{"formula": "Gd3Fe4AmO12", "sg": "Pm", "xc": "r2SCAN+U", "splitting between the top valence band and the next same-spin band [eV]": 0.01, "separation of the valence-band edges of the two spin channels [eV]": 1.22}
{"formula": "Gd3ReO7", "sg": "Cmcm", "xc": "r2SCAN shifted to the HSE06 gap", "refractive index along the a axis at 589 nm": 1.82, "n (E ∥ b, λ = 589 nm)": 2.07, "c-axis refractive index at 589 nm": 2.51}